{"formula": "Sr2Sc2O5", "sg": "P4/mmm", "xc": "PBEsol", "remark": "doubtful", "hole effective mass mh* harmonically averaged over directions [m0]": 1.126}
{"formula": "C6H3I2NSe3", "sg": "#2", "xc": "LDA", "remark": "doubtful", "hole effective mass mh* harmonically averaged over directions [m0]": 2.001}
{"formula": "BiGa2Ir4Nb4Sb", "sg": "#82", "case": "+2.25% shear strain between [110] and [001]", "xc": "PBEsol", "hole effective mass mh* harmonically averaged over directions [m0]": 0.403, "E(ε) − E(0) [meV atom⁻¹]": 2.323, "shear stress [GPa]": 1.745}
{"formula": "As2Li2Th", "sg": "#164", "xc": "r²SCAN-L", "hole effective mass mh* harmonically averaged over directions [m0]": 0.477}
{"formula": "BeCd7S6Se2", "sg": "#156", "xc": "TASK", "hole effective mass mh* harmonically averaged over directions [m0]": 0.559}
{"formula": "GeHf2O8Sn", "sg": "#119", "case": "+2.25% shear strain between [110] and [001]", "xc": "vdW-DF2", "remark": "doubtful", "hole effective mass mh* harmonically averaged over directions [m0]": 1.633}
{"formula": "TiSi4C5", "sg": "R3m", "case": "+1% uniaxial strain along [1-100]", "xc": "PBEsol", "hole effective mass mh* harmonically averaged over directions [m0]": 0.884, "E(ε) − E(0) [meV atom⁻¹]": 1.274, "σ (uniaxial, tension positive) [GPa]": 3.820}
{"formula": "AgCa2Cl6Li", "sg": "#146", "case": "+2% biaxial strain in the (0001) plane, other dimensions held", "xc": "PBEsol", "remark": "doubtful", "hole effective mass mh* harmonically averaged over directions [m0]": 3.497}
{"formula": "Na3TeF", "sg": "Pm-3m", "case": "+0.5% biaxial strain in the (001) plane", "xc": "HSE06", "remark": "doubtful", "hole effective mass mh* harmonically averaged over directions [m0]": 0.764}
{"formula": "Cd2SeTe3Zn2", "sg": "#42", "xc": "PBEsol", "hole effective mass mh* harmonically averaged over directions [m0]": 0.155}
{"formula": "BeCd4Se3Te2", "sg": "#44", "case": "on the lattice of BeZn4Se3Te2", "xc": "r2SCAN", "hole effective mass mh* harmonically averaged over directions [m0]": 0.271}
{"formula": "indium(II) oxide", "sg": "#71", "xc": "LDA", "hole effective mass mh* harmonically averaged over directions [m0]": 0.172}
{"formula": "Rb3AuGe4", "sg": "Pmmn", "xc": "LDA", "remark": "doubtful", "hole effective mass mh* harmonically averaged over directions [m0]": 0.367}
{"formula": "O6PbSr2U", "sg": "#225", "xc": "PBEsol", "hole effective mass mh* harmonically averaged over directions [m0]": 2.313}
{"formula": "C6H4F4Br2P2", "sg": "#2", "xc": "LDA", "hole effective mass mh* harmonically averaged over directions [m0]": 1.762}
{"formula": "HfTiNi2Si2", "sg": "R3m", "case": "-1% biaxial strain in the (0001) plane", "xc": "PBEsol", "hole effective mass mh* harmonically averaged over directions [m0]": 0.920, "E(ε) − E(0) [meV atom⁻¹]": 3.226, "direction-averaged in-plane stress σip (positive for tension) [GPa]": -3.421}